Computed values

With SevenNet-0 (machine-learned potential), we obtain for Ba2BiNbO6 in Amm2, #38 (remark: without LO-TO splitting) a top optical phonon of 739 cm-1.

Calculations on MoO12W3 in P4, #75 (-2% biaxial strain in the (100) plane) with PBEsol (remark: without LO-TO splitting) yield a top optical phonon of 1063 cm-1.

Calculations on HfO8TiZr2 in C222, #21 (+3% shear strain between [010] and [100]) with PBEsol (remark: without LO-TO splitting) yield a top optical phonon of 811 cm-1.

With PBEsol, we obtain for BiCd2Cl in P-6m2, #187 (remark: without LO-TO splitting) a top optical phonon of 150 cm-1.

With LDA, we obtain for AlSn in P-6m2, #187 (-1.5% uniaxial strain along [0001]) (remark: without LO-TO splitting) a top optical phonon of 238 cm-1.

With LDA, we obtain for KNbCl6 in F-43m (+2.4% biaxial strain in the (001) plane, other dimensions held) (remark: without LO-TO splitting) a top optical phonon of 373 cm-1.

Calculations on SiSn in Fmmm, #69 (-1.2% biaxial strain in the (010) plane) with PET-OMat-S (machine-learned potential) (remark: without LO-TO splitting) yield a top optical phonon of 418 cm-1.

With PBE+D3, we obtain for BiS3Sb in R3m, #160 (remark: without LO-TO splitting) a top optical phonon of 272 cm-1.